DFT results

| Compound | System | Theory | Remark | ΔE_vac relative to the adsorbate-free surface [eV] |
|---|---|---|---|---|
| β-Si3N4 (0001) facet functionalized with NH2 at 6.0/nm² and NH at 6.0/nm² | adsorbed product of the step N-H* + GaEt3 → N-GaEt2* + C2H6, adsorbate coverage of 0.67 per nm² | r2SCAN on r2SCAN+rVV10 geometries | the product may have lower forms | 0.35 |
| hydroxylated α-cristobalite SiO2(101) (single silanols, 4.9 OH/nm²) | adsorbed product of the step O-SiMe3* + ZnEt2 → O-ZnEt* + SiMe3Et (earlier: SiMe3(NMe2) binds at O-H and loses NMe2 as HNMe2), adsorbate coverage of 0.61 per nm² | r2SCAN on r2SCAN+rVV10 geometries | the product may have lower forms | -0.24 |
| amorphous HfO2 with a surface OH density of 6.7 nm⁻² | intact adsorbed BCl3, adsorbate coverage of 0.84 per nm² | r2SCAN on r2SCAN+rVV10 geometries | one small patch, and a learned potential made the glass; a bond of the surface opens | 0.67 |
| Si(100)-(2×1):H with H–Si–Si–H dimers | adsorbed product of the step Si-H* + HfCp(NMe2)3 → Si-Hf(C5H5)(NMe2)2* + HNMe2, adsorbate coverage of 0.85 per nm² | r2SCAN on r2SCAN+rVV10 geometries | the product may have lower forms | -0.93 |